Computed values

crystal & space group & system & method & remark & result \\
\hline
gas-phase dissociation IrCp(SMe2)⁺ → IrCp + Me2S⁺ & - & - & ωB97M-V//ωB97X-D3(BJ) & not checked against measurements & fragmentation energy at 0 K 4.80 eV \\
an isolated pair of neutral Ru and Ir atoms & - & lowest electronic state found, spin-unrestricted & scalar-relativistic r2SCAN & - & N↑ − N↓ at 1.5 Å separation 1; N↑ − N↓ at 1.6 Å separation 1; N↑ − N↓ at 2 Å separation 5 \\
the gas-phase dissociative ionization e⁻ + Ru(PF3)2 → Ru(PF3) + PF3⁺ + 2 e⁻ & - & - & PBE0-D3(BJ)//ωB97X-D3(BJ) & not checked against measurements; a ground state's spin is unsure & thermodynamic threshold (T = 0 K) 12.91 eV \\
reaction MoH2Cp2* → MoH2(cyclo[CCHCHCHCH])(Cp)* + H* on Mo(110) precovered with 11.4 NH per nm² & - & 1.75 nm² cell & optB88-vdW//rev-vdW-DF2 & the same calculation in rev-vdW-DF2 missed its lab check on clean surfaces' barriers; the layer rearranges into a higher form than its reference, and a lower one may exist; the barrier may be too low, as DFT didn't follow the whole path & apparent activation barrier, referenced to the gas-phase reactant 0.73 eV \\
CF$_{3}$⁺ + C$_{2}$F$_{5}$ + 2e⁻ fragmentation channel of gas-phase C$_{3}$F$_{8}$ under electron impact & - & parent molecule: octafluoropropane & ωB97M-V//ωB97X-D3(BJ) & - & thermodynamic threshold (T = 0 K) 12.92 eV \\
the reaction SiI2N(CH3)2* → N(CH3)2* + SiI2* on Si-terminated NbSi2(10-12) & - & - & harmonic transition-state theory on rev-vdW-DF2 & this method missed its lab check on barriers & 200 °C forward rate constant, log10(k/s⁻¹) 7.9; 300 °C forward rate constant, log10(k/s⁻¹) 8.8; 400 °C forward rate constant, log10(k/s⁻¹) 9.5 \\
OsAl & No. 221 & Cl interstitial migration, under 1 bar of Cl2, as if the solution stayed dilute and no compound formed & PBEsol + harmonic transition-state theory on rescaled r2SCAN geometries and vibrations & not checked against measurements; the small cell strains the saddle, raising its energy; the barrier differs much at the rougher settings that chose the path & log10 permeability in atoms/(m·s) at 100 °C -72.6; log10 permeability in atoms/(m·s) at 400 °C -32.4; log10 permeability in atoms/(m·s) at 800 °C -13.7 \\
amorphous In-Ga-Zn oxide (In:Ga:Zn = 3:1:1) & - & H atom (neighbours In at 1.82 Å (which has 4 O), In at 1.99 Å (4 O); nearest O at 2.48 and 2.71 Å) at an O vacancy holding one H (charge +1; as H on metal; the missing O was bonded to 3 In; nearest metals In at 2.1 Å, In at 2.1 Å, In at 2.1 Å, Ga at 3.5 Å and In at 3.8 Å) & LAK on r2SCAN geometries & such values missed their lab check, which had only other elements; a learned potential made the glass & NQCC C_Q for ²H 0.067 MHz; EFG asymmetry parameter η 0.12 \\